Computed values

* HfSe$_{2}$ (hafnium diselenide), two-dimensional (2D) nanosheet, in-plane ε$_{xx}$ = ε$_{yy}$ = -1%: DFT (PBE) E$_{strain}$ 2.792 meV/atom, average in-plane stress (tensile positive) -1.174 N/m